derived from first-order quasi-harmonic phonons in HSE06 (with r²SCAN's k-mesh correction) gives Mg₄P₆ON₁₂ (space group I4̄3m, #217) a thermoelastic relaxation strength at 300 K by HSE06 of 2.16 parts per thousand.
derived from first-order quasi-harmonic phonons in HSE06 (with r²SCAN's k-mesh correction) predicts that calcite-type ScBO₃ has a thermoelastic relaxation strength at 300 K by HSE06 of 4.50 parts per thousand.